DFT results

DFT-r2SCAN predicts that an O atom (bonded to 1 In and 2 Ga; 3.58 Å from the defect) at interstitial H (charge +1; as a hydroxyl; nearest metals Zn at 2.4 Å, Ga at 2.5 Å, Ga at 2.5 Å, In at 2.6 Å and In at 3.0 Å) in low-density amorphous InGaZnO4 (5.53 g/cm³) (remark: such values missed their lab check; a learned potential made the glass) has a quadrupole coupling C_Q of ¹⁷O of 5.73 MHz and a field-gradient asymmetry η of 0.64.

HSE06 on r2SCAN geometries predicts that an O atom (bonded to 1 In and 3 Zn; 2.63 Å from the defect) at an O vacancy (charge 0; the missing O was bonded to 1 In and 3 Zn; nearest metals Zn at 1.7 Å, Zn at 1.9 Å, In at 2.2 Å, Zn at 2.4 Å and Zn at 3.1 Å) in amorphous indium zinc oxide with an atomic In:Zn ratio of 1:3 (remark: such values missed their lab check; a learned potential made the glass; it may ionize in a larger cell) has a quadrupole coupling C_Q of ¹⁷O of 4.92 MHz.

LAK on r2SCAN geometries gives an O atom (bonded to 2 In and 2 Zn; 3.37 Å from the defect) at an O vacancy holding two H (charge +2; as one H on metal and a hydroxyl; the missing O was bonded to 3 In; nearest metals In at 2.1 Å, In at 2.2 Å, In at 2.9 Å, Zn at 3.5 Å and In at 3.6 Å) in amorphous indium zinc oxide with an atomic In:Zn ratio of 1:5 (remark: such values missed their lab check; a learned potential made the glass; the sign means little, as η is near 1) a quadrupole coupling C_Q of ¹⁷O of -0.97 MHz.

DFT-r2SCAN gives an O atom (bonded to 2 In, 1 Ga and 1 Zn; 2.61 Å from the defect) at an O vacancy holding two H (charge 0; as two H on metals; the missing O was bonded to 2 In, 1 Ga and 1 Zn; nearest metals Ga at 2.0 Å, In at 2.4 Å, Zn at 2.4 Å, In at 2.5 Å and In at 3.2 Å) in amorphous multicomponent oxide with In, Ga and Zn cations in a mole ratio of 4:1:1 (remark: such values missed their lab check; a learned potential made the glass; the sign means little, as η is near 1) a quadrupole coupling C_Q of ¹⁷O of -2.93 MHz and a field-gradient asymmetry η of 0.90.

LAK on r2SCAN geometries gives an O atom (of a hydroxyl; neighbours In at 2.10 Å (which has 4 O), In at 2.26 Å (6 O); H at 0.979 Å; 0.98 Å from the defect) at interstitial H (charge +1; as a hydroxyl; nearest metals Zn at 2.5 Å, Zn at 2.6 Å, In at 2.6 Å, In at 2.6 Å and In at 2.8 Å) in amorphous multicomponent oxide with In, Ga and Zn cations in a mole ratio of 5:1:6 (remark: such values missed their lab check; a learned potential made the glass; the sign means little, as η is near 1) a quadrupole coupling C_Q of ¹⁷O of 6.34 MHz and a field-gradient asymmetry η of 0.99.

HSE06 on r2SCAN geometries predicts that an O atom (bonded to 3 Ga; 3.96 Å from the defect) at interstitial H (charge +1; as a hydroxyl; nearest metals Ga at 2.4 Å, Ga at 2.5 Å, Ga at 3.0 Å, Ga at 3.3 Å and Ga at 3.4 Å) in amorphous Ga2O3 (remark: such values missed their lab check; a learned potential made the glass) has a quadrupole coupling C_Q of ¹⁷O of 5.61 MHz.

HSE06 on r2SCAN geometries predicts that an O atom (bonded to 3 In and 1 Zn; 3.07 Å from the defect) at an O vacancy holding one H (charge +1; as H on metal; the missing O was bonded to 4 In; nearest metals In at 2.0 Å, In at 2.3 Å, In at 2.6 Å, In at 2.7 Å and Ga at 3.4 Å) in amorphous multicomponent oxide with In, Ga and Zn cations in a mole ratio of 10:1:1 (remark: such values missed their lab check; a learned potential made the glass) has a quadrupole coupling C_Q of ¹⁷O of 3.79 MHz.

LAK on r2SCAN geometries gives an O atom (bonded to 2 In and 2 Ga; to 1 In and 2 Ga without the defect; 3.86 Å from the defect) at an O vacancy holding one H (charge +1; as H on metal; the missing O was bonded to 3 Ga; nearest metals Ga at 2.0 Å, Ga at 2.2 Å, Ga at 2.7 Å, Ga at 3.0 Å and Ga at 3.3 Å) in amorphous In-Ga oxide (In:Ga = 1:5) (remark: such values missed their lab check; a learned potential made the glass; includes a lasting rearrangement of the glass; the sign means little, as η is near 1) a quadrupole coupling C_Q of ¹⁷O of -1.79 MHz.

DFT-r2SCAN gives an O atom (bonded to 2 In and 2 Zn; 3.70 Å from the defect) at interstitial H (charge +1; as a hydroxyl; nearest metals Zn at 2.4 Å, In at 2.5 Å, Zn at 2.6 Å, In at 2.7 Å and Zn at 2.7 Å) in amorphous indium zinc oxide with an atomic In:Zn ratio of 1:1 (remark: such values missed their lab check; a learned potential made the glass; includes a lasting rearrangement of the glass) a quadrupole coupling C_Q of ¹⁷O of -1.60 MHz and a field-gradient asymmetry η of 0.41.

HSE06 on r2SCAN geometries predicts that an O atom (bonded to 1 In, 1 Ga and 2 Zn; 3.97 Å from the defect) at interstitial H (charge -1; as a hydroxyl; nearest metals Zn at 2.4 Å, Zn at 2.4 Å, Ga at 2.5 Å, Zn at 2.6 Å and Ga at 2.8 Å) in amorphous multicomponent oxide with In, Ga and Zn cations in a mole ratio of 4:2:3 (remark: such values missed their lab check; a learned potential made the glass; it may ionize in a larger cell; metals trap two of the electrons, and in HSE06 such forms are almost never as stable as charge +1) has a quadrupole coupling C_Q of ¹⁷O of -2.63 MHz.

DFT-r2SCAN gives an O atom (bonded to 1 In, 1 Ga and 2 Zn; 3.12 Å from the defect) at interstitial H (charge +1; as a hydroxyl; nearest metals Zn at 2.6 Å, In at 2.6 Å, In at 2.8 Å, Zn at 2.8 Å and Ga at 3.0 Å) in amorphous In-Ga-Zn oxide (In:Ga:Zn = 1:1:2) (remark: such values missed their lab check; a learned potential made the glass) a quadrupole coupling C_Q of ¹⁷O of 2.11 MHz and a field-gradient asymmetry η of 0.76.

HSE06 on r2SCAN geometries gives an O atom (bonded to 3 In and 1 Zn; 2.68 Å from the defect) at interstitial H (charge -1; as H on metal; nearest metals In at 1.9 Å, In at 2.0 Å, Zn at 3.1 Å, Zn at 3.2 Å and In at 3.3 Å) in amorphous multicomponent oxide with In, Ga and Zn cations in a mole ratio of 2:1:2 (remark: such values missed their lab check; a learned potential made the glass; the structure isn't a minimum in HSE06; usually not the lowest form at this charge) a quadrupole coupling C_Q of ¹⁷O of 4.10 MHz.

DFT-r2SCAN predicts that an O atom (bonded to 1 In and 2 Ga at 1.82 to 2.19 Å) in amorphous In-Ga oxide (In:Ga = 1:1) (defect-free, quenched sample 1) (remark: such values missed their lab check; a learned potential made the glass) has a quadrupole coupling C_Q of ¹⁷O of 6.79 MHz and a field-gradient asymmetry η of 0.20.

LAK on r2SCAN geometries gives an O atom (bonded to 1 Ga and 2 Zn; 2.77 Å from the defect) at an O vacancy holding two H (charge 0; as two H on metals; the missing O was bonded to 2 Ga and 1 Zn; nearest metals Ga at 1.9 Å, Ga at 2.0 Å, Zn at 2.2 Å, Ga at 3.1 Å and Ga at 3.2 Å) in amorphous multicomponent oxide with In, Ga and Zn cations in a mole ratio of 1:3:2 (remark: such values missed their lab check; a learned potential made the glass) a quadrupole coupling C_Q of ¹⁷O of 4.71 MHz.

HSE06 on r2SCAN geometries gives an O atom (bonded to 4 In; to 3 In without the defect; 3.79 Å from the defect) at interstitial H (charge -1; as a hydroxyl; nearest metals In at 2.6 Å, In at 2.7 Å, In at 2.8 Å, In at 2.9 Å and In at 2.9 Å) in amorphous In2O3 (remark: such values missed their lab check; a learned potential made the glass; it may ionize in a larger cell; metals trap two of the electrons, and in HSE06 such forms are almost never as stable as charge +1; includes a lasting rearrangement of the glass) a quadrupole coupling C_Q of ¹⁷O of -1.50 MHz.

LAK on r2SCAN geometries gives an O atom (bonded to 3 In and 1 Ga; 3.00 Å from the defect) at interstitial H (charge -1; as H on metal; nearest metals In at 1.8 Å, In at 2.2 Å, In at 2.5 Å, In at 3.0 Å and In at 3.2 Å) in amorphous indium gallium oxide with an atomic In:Ga ratio of 2:1 (remark: such values missed their lab check; a learned potential made the glass; usually not the lowest form at this charge; includes a lasting rearrangement of the glass) a quadrupole coupling C_Q of ¹⁷O of 2.07 MHz.

r2SCAN with semicore states gives an O atom (bonded to 1 In, 1 Ga and 1 Zn at 1.83 to 2.04 Å) in amorphous multicomponent oxide with In, Ga and Zn cations in a mole ratio of 3:1:2 (defect-free, quenched sample 5) (remark: such values missed their lab check; a learned potential made the glass) a quadrupole coupling C_Q of ¹⁷O of 3.96 MHz.

r2SCAN with semicore states gives an O atom (bonded to 2 In and 1 Zn at 1.93 to 2.08 Å) in amorphous multicomponent oxide with In, Ga and Zn cations in a mole ratio of 2:2:1 (defect-free, quenched sample 2) (remark: such values missed their lab check; a learned potential made the glass) a quadrupole coupling C_Q of ¹⁷O of 6.16 MHz.

DFT-r2SCAN gives an O atom (bonded to 2 In, 1 Ga and 2 Zn; to 2 In, 1 Ga and 1 Zn without the defect; 1.79 Å from the defect) at an O vacancy (charge +2; the missing O was bonded to 1 In, 1 Ga and 2 Zn; nearest metals Zn at 1.9 Å, Ga at 2.0 Å, In at 2.0 Å, Zn at 2.7 Å and Zn at 3.7 Å) in amorphous multicomponent oxide with In, Ga and Zn cations in a mole ratio of 2:1:1 (remark: such values missed their lab check; a learned potential made the glass; includes a lasting rearrangement of the glass) a quadrupole coupling C_Q of ¹⁷O of -3.68 MHz and a field-gradient asymmetry η of 0.43.

DFT-r2SCAN gives an O atom (bonded to 4 In at 2.15 to 2.19 Å) in amorphous indium zinc oxide with an atomic In:Zn ratio of 2:1 (defect-free, quenched sample 2) (remark: such values missed their lab check; a learned potential made the glass) a quadrupole coupling C_Q of ¹⁷O of 2.02 MHz and a field-gradient asymmetry η of 0.82.

DFT-r2SCAN gives an O atom (bonded to 2 Ga and 1 Zn; 3.29 Å from the defect) at an O vacancy (charge 0; the missing O was bonded to 1 Ga and 2 Zn; nearest metals Ga at 1.6 Å, Zn at 1.7 Å, Zn at 2.4 Å, Zn at 2.8 Å and Zn at 2.8 Å) in amorphous gallium zinc oxide with an atomic Ga:Zn ratio of 1:5 (remark: such values missed their lab check; a learned potential made the glass) a quadrupole coupling C_Q of ¹⁷O of 4.78 MHz and a field-gradient asymmetry η of 0.38.

LAK on r2SCAN geometries gives an O atom (bonded to 2 Ga and 1 Zn at 1.85 to 1.96 Å) in amorphous gallium zinc oxide with an atomic Ga:Zn ratio of 1:1 (defect-free, quenched sample 2) (remark: such values missed their lab check; a learned potential made the glass) a quadrupole coupling C_Q of ¹⁷O of 4.34 MHz.

HSE06 on r2SCAN geometries predicts that an O atom (bonded to 2 Ga and 1 Zn; 2.73 Å from the defect) at an O vacancy holding one H (charge +1; as H on metal; the missing O was bonded to 2 Ga and 2 Zn; nearest metals Ga at 1.8 Å, Ga at 2.3 Å, Zn at 2.3 Å, Zn at 2.5 Å and Zn at 3.2 Å) in amorphous In-Ga-Zn oxide (In:Ga:Zn = 1:3:6) (remark: such values missed their lab check; a learned potential made the glass) has a quadrupole coupling C_Q of ¹⁷O of 4.84 MHz.